Simulation summary

[r2SCAN+U] CoVO₃ [P1̄]: shear modulus G = 76 GPa, Young's modulus of elasticity = 200 GPa
[HSE06] K₃B₆O₁₀Br [R3m]: computed Eg = 6.65 eV
[r2SCAN+rVV10] Zn19SnTe20 [I-4], (310) surface: surface energy per unit area = 0.38 J m⁻²
[r²SCAN] La3N4H3 [R3m]: magnetic moment = 0.00 Bohr magnetons per atom